First-principles data

HfSn2SiO8 (Pmmm), +2% biaxial strain in the (001) plane; PBEsol; mean electron mass: 0.26 electron masses
Mg2Cd3HgTe6 (Cm, no. 8); r2SCAN+D3(BJ); mean electron mass: 0.12 electron masses
In2Ga3BN6 (P3m1, no. 156); RPBE; mean electron mass: 0.15 electron masses
α-lithium metaborate; PBE; mean electron mass: 0.63 electron masses
GaB4N5 (R3m, no. 160); GFN1-xTB (tight binding); mean electron mass: 2.86 electron masses
MgMnSeTe (Pmm2, no. 25); PBEsol (remark: not the ground state); mean electron mass: 1.40 electron masses
SrYGaO4 (I4mm), at 8 GPa; PBE; mean electron mass: 0.57 electron masses
LiLu4AlSe8 (F-43m, no. 216), +2.4% biaxial strain in the (110) plane, other dimensions held; PBE; mean electron mass: 0.24 electron masses
ordered Al0.75In0.25N (I4/mmm, no. 139), +2.4% uniaxial strain along [001]; PBEsol (remark: doubtful: differences from other cells or methods may come from unequal k-meshes, smearings or other settings); mean electron mass: 0.34 electron masses
InAu7O4 (C2/m, no. 12); PBE; mean electron mass: 0.74 electron masses
GeSiO4 (Ima2), at 3 GPa; PBEsol; mean electron mass: 0.69 electron masses
ordered In0.6Al0.2Ga0.2P (Cm, no. 8); PBEsol; mean electron mass: 0.10 electron masses
PbSi2N4 (P21/m, no. 11); GFN1-xTB (tight binding); mean electron mass: 0.62 electron masses
Ti3SiO8 (C2/m, no. 12), +1.6% biaxial strain in the (001) plane, other dimensions held; PBE; mean electron mass: 0.98 electron masses
PbMgSSe (P63mc, no. 186); rev-vdW-DF2; mean electron mass: 0.38 electron masses
Ba2MgCl4I2 (I4/mmm, no. 139), at 1 GPa; PBEsol; mean electron mass: 0.61 electron masses